DFT results

formula  space group  system  experimental value  theory  remark  result
Ni₂YSb₂  -  film with its surfaces parallel to the (100) planes, approximately 9 Å thick, indexed in the unit cell of the ordered structure  -  HSEsol  -  WF 4.33 eV
MgNbZn2  P4/mmm  (110) surface, 4.1 Å film  -  mBEEF  doubtful  density of states N(E) averaged over approximately EF ± 0.2 eV 0.626 states/eV per atom
Cu₂O₃  Fdd2  (010) surface, 14.9 Å thick layer  -  HISS  -  calculated direct band gap 2.150 eV
AlAu  Pnma  -  AlAu (monoclinic B31, P21/m): band gap 0 eV (metallic, no gap)  LDA  -  calculated band gap Eg 0.00 eV
YRhZn2Cd2  Imm2  -  -  LDA (VWN)  doubtful: it includes the strain energy of another functional's geometry  mixing energy relative to YRhZn₄ and YRhCd₄ in the F4̄3m structure 39.08 meV/atom
TaTi₂SiGe₅  C2  -  -  PBEsol  -  E_form -0.49 eV atom⁻¹
ordered Ta₀.₂₅Nb₀.₇₅As₀.₂₅P₀.₇₅  Cm  N replacing P (N(P)) (site 5 of 6), 1/12 substitution  -  PBEsol  doubtful: it relaxed to a cell whose proportions differ from the given one's by over 8%  ΔE_sub 1.42 eV
γ-InSe  -  Rh replacing Se (Rh(Se)) (site 2 of 2), 1/14 substitution  undoped InSe (γ, R3m): band gap 1.25 eV (single crystal, 298 K, PL peak energy, exfoliated multilayer flake about 20 nm thick, photoluminescence)  HSE06+D3(BJ)  -  calculated maximum bandgap in the neighbourhood of the Fermi energy 1.190 eV; calculated ε(lowest unoccupied) − ε(highest occupied) 0.000 eV
In₃Pd₂  -  film with its surfaces parallel to the (100) planes, thickness: approx. 11 Å  -  vdW-DF3-opt1  doubtful  density of states N(E) averaged over approximately EF ± 0.2 eV 0.436 states/eV per atom
CuPt₃  P4/mmm  (110) surface, 5.8 Å thick layer  -  MEAM (force field)  -  E_surf 2.11 J m-2
Ga₆Fe₆Sc  C2/m  Al replacing Ga (Al(Ga)) (site 2 of 3), 1/12 substitution  -  r2SCAN  -  unit-cell parameter a 9.802 Å; lattice constant b 8.569 Å; c-axis length 4.958 Å; mean dopant-site bond length (CN = 14) 2.812 Å; ΔV/V (per-atom volumes) -0.116 %
ordered In₀.₅Ga₀.₅P₀.₇₅As₀.₂₅  Cm  Cd replacing In (Cd(In)) (next to 4 P), 1/8 substitution  -  HSE06  -  calculated maximum bandgap in the neighbourhood of the Fermi energy 1.140 eV; calculated ε(lowest unoccupied) − ε(highest occupied) 0.000 eV
Mo₃W₂Ta  P4/mmm  vanadium replacing Ta, 1/4 substitution  -  PBEsol  -  density of states N(E) averaged over approximately EF ± 0.4 eV 0.506 states/eV per atom
MnCrV₂Ta₂  P4mm  -  -  r2SCAN  -  density of states N(E) averaged over approximately EF ± 0.4 eV 0.786 states/eV per atom; mixing energy relative to V₄CrMn and Ta₄CrMn in the P4/mmm structure 32.39 meV/atom
Hf2TiSnTe2S6  Pm  -  -  SOGGA  -  density of states N(E) averaged over approximately EF ± 0.4 eV 0.242 states/eV per atom
Fe₇V₆  R3̄m  (101̄1) surface, 3.9 Å thick layer  -  r2SCAN  doubtful  average nearest-neighbor distance 2.402 Å; vertical distance between the film's topmost and bottommost nuclei 3.278 Å; minimum atomic pair distance r_min 2.315 Å
CrB-type SrGe  Cmcm  (001) surface, 6.2 Å thick layer  -  r2SCAN  -  WF 2.97 eV
Ga₄AuPd₃Sr₂  P4̄m2  Zn replacing Ga (Zn(Ga)) (site 1 of 3), 1/16 substitution  -  PBEsol  -  ΔE_sub 0.40 eV
trirutile-type Bi₂MgO₆  -  Fe replacing Bi (Fe(Bi)), 1/8 substitution  -  r2SCAN+rVV10  -  ΔE_sub 0.38 eV
MgBa₂P₂  Cmc2₁  -  -  WC  -  calculated band gap Eg 0.92 eV
AlInTe₂S  Cm  -  -  r2SCAN+D3(BJ)  doubtful  effective mass of electrons 0.25 m_e
hexagonal PdTe  -  (101̄0) surface, 14.4 Å thick layer  -  r2SCAN  -  average nearest-neighbor distance 2.766 Å; vertical distance between the film's topmost and bottommost nuclei 13.05 Å; minimum atomic pair distance r_min 2.741 Å
Al₃CuRu₂  Pmma  (001) surface, 12.6 Å thick layer  -  PBEsol  -  E_surf 1.54 J m-2
WMoS4  Pc  sheet, 2 layers  -  MS-PBEl  -  VBM depth below vacuum 5.47 eV